the gas-phase reaction GeEt3 → GeEt2 + Et / PBE0-D3(BJ) / bond dissociation enthalpy (BDE) at 298 K 194.6 kJ/mol / entropy of reaction at 298 K and 1 bar 188 J/(mol K)
gas-phase reaction GeMe3(NiPr2) → GeMe3 + NiPr2 / PBE0-D3(BJ) (remark: not checked against measurements) / bond dissociation enthalpy (BDE) at 298 K 287.9 kJ/mol / entropy of reaction at 298 K and 1 bar 201 J/(mol K)
the gas-phase reaction Mo(C6H6)2 → Mo(C6H6) + C6H6 / ωB97M(2)//PBE0-D3(BJ) (remark: not checked against measurements) / bond dissociation enthalpy (BDE) at 298 K 374.5 kJ/mol
the gas-phase reaction Ge(NHMe)4 → Ge(NHMe)3 + NHMe / CCSD(T)//PBE0-D3(BJ) (remark: not checked against measurements) / bond dissociation enthalpy (BDE) at 298 K 344.0 kJ/mol
the gas-phase reaction RhCp(CO)(OH2) → RhCp(OH2) + CO / r²SCAN-D4//PBE0-D3(BJ) (remark: not checked against measurements) / bond dissociation enthalpy (BDE) at 298 K 241.7 kJ/mol
the gas-phase reaction SeH(vinyl) → SeH + vinyl / r²SCAN-D4//PBE0-D3(BJ) (remark: not checked against measurements) / bond dissociation enthalpy (BDE) at 298 K 293.0 kJ/mol
gas-phase reaction MgCpF → MgCp + F / r²SCAN-D4//PBE0-D3(BJ) (remark: not checked against measurements) / bond dissociation enthalpy (BDE) at 298 K 579.6 kJ/mol
gas-phase reaction WCl2(NMe2)4 → WCl(NMe2)4 + Cl / ωB97M(2)//PBE0-D3(BJ) (remark: the functionals disagree widely) / bond dissociation enthalpy (BDE) at 298 K 313.5 kJ/mol
gas-phase reaction Zn(acac)2(CO) → Zn(acac)2 + CO, acac: acetylacetonato / PBE0-D3(BJ) (remark: not checked against measurements; a ligand is only loosely held) / bond dissociation enthalpy (BDE) at 298 K 7.4 kJ/mol / entropy of reaction at 298 K and 1 bar 91 J/(mol K)
gas-phase reaction As(NHtBu)3 → As(NHtBu)2 + NHtBu / PBE0-D3(BJ) (remark: not checked against measurements) / bond dissociation enthalpy (BDE) at 298 K 259.5 kJ/mol / entropy of reaction at 298 K and 1 bar 224 J/(mol K)
the gas-phase reaction Pt(EtCp)2 → Pt(EtCp) + EtCp / r²SCAN-D4//PBE0-D3(BJ) (remark: not checked against measurements) / bond dissociation enthalpy (BDE) at 298 K 308.0 kJ/mol
gas-phase reaction Mo(PF3)6 → Mo(PF3)5 + PF3 / ωB97M(2)//PBE0-D3(BJ) (remark: this method missed its lab check) / bond dissociation enthalpy (BDE) at 298 K 189.9 kJ/mol
gas-phase reaction MnCp(CO)2(OH2) → MnCp(CO)2 + H2O / ωB97M-V//PBE0-D3(BJ) (remark: this method missed its lab check; unsure, as CCSD(T) disagrees; a ground state's spin is unsure) / bond dissociation enthalpy (BDE) at 298 K 54.1 kJ/mol / Gibbs free energy change of the reaction at 298 K and 1 bar 6 kJ/mol / Gibbs free energy change of the reaction at 500 K and 1 bar -28 kJ/mol / Gibbs free energy change of the reaction at 700 K and 1 bar -61 kJ/mol
the gas-phase reaction BHI2 → BHI + I / r²SCAN-D4//PBE0-D3(BJ) (remark: not checked against measurements) / bond dissociation enthalpy (BDE) at 298 K 329.0 kJ/mol
gas-phase reaction Ge(nPr)4 → Ge(nPr)3 + nPr / r²SCAN-D4//PBE0-D3(BJ) / bond dissociation enthalpy (BDE) at 298 K 293.8 kJ/mol
the gas-phase reaction Bi(NEt2)3 → Bi(NEt2)2 + NEt2 / PBE0-D3(BJ) (remark: not checked against measurements) / bond dissociation enthalpy (BDE) at 298 K 174.7 kJ/mol / entropy of reaction at 298 K and 1 bar 214 J/(mol K)
gas-phase reaction AlBr3(NMe3) → AlBr3 + NMe3 / r²SCAN-D4//PBE0-D3(BJ) (remark: this method missed its lab check) / bond dissociation enthalpy (BDE) at 298 K 171.2 kJ/mol
gas-phase reaction TaEtF4 → TaEtF3 + F / ωB97M(2)//PBE0-D3(BJ) / bond dissociation enthalpy (BDE) at 298 K 591.9 kJ/mol
gas-phase reaction SiH3(NMe2) → SiH3 + NMe2 / ωB97M(2)//PBE0-D3(BJ) (remark: not checked against measurements) / bond dissociation enthalpy (BDE) at 298 K 380.8 kJ/mol
gas-phase reaction WF3Cl3 → WF2Cl3 + F / ωB97M(2)//PBE0-D3(BJ) / bond dissociation enthalpy (BDE) at 298 K 394.7 kJ/mol
the gas-phase reaction Hf(NMe2)4(C2H4) → Hf(NMe2)4 + C2H4 / CCSD(T)//PBE0-D3(BJ) (remark: not checked against measurements; a ligand is only loosely held) / bond dissociation enthalpy (BDE) at 298 K 12.5 kJ/mol
the gas-phase reaction As(iBu)Cl2 → AsCl2 + iBu / PBE0-D3(BJ) / bond dissociation enthalpy (BDE) at 298 K 250.5 kJ/mol / entropy of reaction at 298 K and 1 bar 190 J/(mol K)
gas-phase reaction BiH2Et → BiH2 + Et / CCSD(T)//PBE0-D3(BJ) (remark: not checked against measurements) / bond dissociation enthalpy (BDE) at 298 K 194.5 kJ/mol
gas-phase reaction SiF3(NEt2) → SiF2(NEt2) + F / PBE0-D3(BJ) / bond dissociation enthalpy (BDE) at 298 K 651.2 kJ/mol / entropy of reaction at 298 K and 1 bar 145 J/(mol K)